Calculated properties

r2SCAN run on Ca₃Ge₂Ir₃Lu₃PtSi₄ (001) surface [Cm] finished: surface energy = 0.87 J/m2